DFT results

| Formula | Space group | Case | Theory | E_vac − E_CBM [eV] |
|---|---|---|---|---|
| Sb2Te3 | - | sheet | RPBE | 4.2 |
| chalcopyrite MgSiN2 | I-42d | (110) surface, 4.9 Å film | PW91 | 3.1 |